DFT results

We ran r2SCAN on HSE06 geometries on the Ag_Al defect in AlN (charge +1, spin 3/2, about C3v symmetry, nucleus: Al with 4 N at 1.88 to 1.89 Å, 3.14 Å from the atom with the most spin, mean of 3 alike) (remark: the isotropic part lacks core polarization) and found that its ²⁷Al isotropic hyperfine coupling constant is -4.21 MHz and its ²⁷Al dipolar hyperfine coupling b (A_∥ = a_iso + 2b) is 0.39 MHz.